First-principles data

At the DD-PBE0 on HSE06 geometries level, an O vacancy neighboring a Ca dopant on a Zr site in monoclinic ZrO2 in P21/c (charge +1, spin 1/2, on the O site with 3 Zr at a mean 2.09 Å, about C1 symmetry, nucleus: Zr with 7 O at 2.03 to 2.27 Å, 2.15 Å from the atom with the most spin) (remark: this charge is never the stable one; the isotropic part lacks core polarization) shows a ⁹¹Zr anisotropic hyperfine coupling constant b (A∥ = a + 2b) of 0.35 MHz.